Calculated properties

a-Ta–Bi–Pb–O (17.3 at.% Ta, 9.4 at.% Bi, 8 at.% Pb and 65.3 at.% O) by r²SCAN with HSE06's shift (remark: a learned potential made the glass) → calculated Eg (Tauc) 4.11 eV, refractive index n at λ = 633 nm 2.182
a-GeTeS (atomic ratio Ge:Te:S = 23:47:30) by r²SCAN with HSE06's shift (remark: a learned potential made the glass) → refractive index n at λ = 1550 nm 3.385
a-Ta–Bi–Ti–O (16 at.% Ta, 8 at.% Bi, 8 at.% Ti and 68 at.% O) by r²SCAN with HSE06's shift (remark: a learned potential made the glass) → calculated Eg (Tauc) 4.04 eV, refractive index n at λ = 633 nm 2.281
a-Zr–Bi–Te–O (17.5 at.% Zr, 10.5 at.% Bi, 7 at.% Te and 64.9 at.% O) by r²SCAN+rVV10 (remark: a learned potential made the glass) → dens. 6.055 g/cm³, Young's modulus 67.6 GPa, cation coordination number (mean) 5.49, bond length (mean) 2.138 Å, E_form -2.48 eV atom⁻¹
a-Nb–Zr–O (15.4 at.% Nb, 15.4 at.% Zr and 69.2 at.% O) by r²SCAN (remark: a learned potential made the glass) → ε(0) 22.4
a-Si–Al–O–N (25.1 at.% Si, 12.4 at.% Al, 50 at.% O and 12.5 at.% N) by r²SCAN with HSE06's shift (remark: a learned potential made the glass) → calculated Eg (Tauc) 5.72 eV, refractive index n at λ = 633 nm 1.640
amorphous Ga26Zn26Al24Sn24 oxide by r²SCAN (remark: a learned potential made the glass) → ε(0) 11.7
amorphous Ge5Te69Se26 by r²SCAN with HSE06's shift (remark: a learned potential made the glass) → refractive index n at λ = 1550 nm 4.457